Computed values

Calculations on a Zr atom (in a molecule with no bond to the surface; bonded to 4 N) of intact adsorbed Zr(NEtMe)4 on amorphous SiO2 surface with OH at an areal density of 4.1 nm⁻² (surface coverage 0.69 nm⁻²) with PBEsol ΔSCF on r2SCAN+rVV10 geometries (remark: its lab check passed, but had no case like this; one small patch, and a learned potential made the glass; the surface is metastable, as it has a lower form; its calibration, in a metal, may not carry over; at best metastable, as a reacted form is lower; less sure for a transition metal in a compound) yield a Zr 3d5/2 core ionization energy (relative to the vacuum level of the surface with no adsorbate, calibrated using one experimental peak) of 185.69 eV.
With HSE06 ΔSCF on r2SCAN+rVV10 geometries, we obtain for a surface Zr atom (bonded to 6 O, and to N of the adsorbate; 0.9 Å below the adsorbate-free surface's top heavy atom; one of 3 alike) beside the adsorbed product of the step Hf(NMe2)4 → Hf(NMe2)3* + NMe2* on clean monoclinic ZrO2(-111) surface (surface coverage 0.75 nm⁻²) (remark: its lab check passed, but had no case like this; its calibration, in a metal, may not carry over; the product may have lower forms; less sure for a transition metal in a compound) a Zr 3d5/2 core ionization energy (relative to the vacuum level of the surface with no adsorbate, calibrated using one experimental peak) of 186.64 eV.